PBEsol gives TiTaO4 (I-4m2) a mass density of 6.66 g/cm³, an energy above the lowest-energy combination of other phases of 38 meV/atom and a DOS(E$_F$) of 0.70 per eV per atom.
optB86b-vdW predicts that CsBa$_2$Ir (Cmcm) has a mass density of 5.21 g/cm³, an energy above the lowest-energy combination of other phases of 138 meV/atom and a DOS(E$_F$) of 0.79 per eV per atom.
r²SCAN+rVV10 predicts that AgTe$_3$ (Im-3m) has a mass density of 7.27 g/cm³, an energy above the lowest-energy combination of other phases of 11 meV/atom, an E$_{coh}$ of 2.69 eV/atom and a DOS(E$_F$) of 0.61 per eV per atom.
r²SCAN+U gives SrMgMo$_3$O$_8$ (P6$_3$mc) a mass density of 4.81 g/cm³ and an energy above the lowest-energy combination of other phases of 228 meV/atom.
r²SCAN predicts that LaTiSbO6 (P312) has a mass density of 5.48 g/cm³, an energy above the lowest-energy combination of other phases of 8 meV/atom and an E$_{coh}$ of 5.98 eV/atom.
r²SCAN+rVV10 predicts that YAg$_3$Pd$_3$O$_8$ (R-3m) has a mass density of 6.18 g/cm³, an energy above the lowest-energy combination of other phases of 104 meV/atom, an E$_{coh}$ of 4.30 eV/atom and a DOS(E$_F$) of 0.09 per eV per atom.
r²SCAN+rVV10 gives AuSbTe (C2/c) a mass density of 9.09 g/cm³ and an E$_{coh}$ of 3.16 eV/atom.
r²SCAN gives RbGe$_3$As$_3$ (Pnma) a mass density of 4.38 g/cm³, an energy above the lowest-energy combination of other phases of 10 meV/atom and an E$_{coh}$ of 3.25 eV/atom.
r²SCAN gives MoTc6Ni (P-6m2) a mass density of 11.04 g/cm³, an energy above the lowest-energy combination of other phases of 113 meV/atom and a DOS(E$_F$) of 0.96 per eV per atom.
r²SCAN gives Hf$_3$TaN$_2$ (P-3m1) a mass density of 13.87 g/cm³, an energy above the lowest-energy combination of other phases of 50 meV/atom, an E$_{coh}$ of 7.40 eV/atom and a DOS(E$_F$) of 0.23 per eV per atom.
r²SCAN gives NdNiSb2 (P4/nmm) a mass density of 7.85 g/cm³, an energy above the lowest-energy combination of other phases of 45 meV/atom and a DOS(E$_F$) of 0.59 per eV per atom.
PBEsol predicts that OsZn$_5$ (Immm) has a mass density of 10.66 g/cm³, an energy above the lowest-energy combination of other phases of 42 meV/atom and a DOS(E$_F$) of 0.29 per eV per atom.
r²SCAN gives ZnAl2SnN4 (I-4) a mass density of 5.17 g/cm³, an energy above the lowest-energy combination of other phases of 14 meV/atom and an E$_{coh}$ of 4.73 eV/atom.
r²SCAN+rVV10 gives OsGaAs (C2/m) a mass density of 11.80 g/cm³, an energy above the lowest-energy combination of other phases of 178 meV/atom, an E$_{coh}$ of 5.01 eV/atom and a DOS(E$_F$) of 0.07 per eV per atom.
r²SCAN predicts that CaMg$_2$ (Fd-3m) has a mass density of 1.73 g/cm³, an energy above the lowest-energy combination of other phases of -54 meV/atom and a DOS(E$_F$) of 0.64 per eV per atom.
r²SCAN gives Be$_8$Al$_2$SiO$_{11}$(BO$_3$)F (R3m) a mass density of 3.06 g/cm³ and an E$_{coh}$ of 6.18 eV/atom.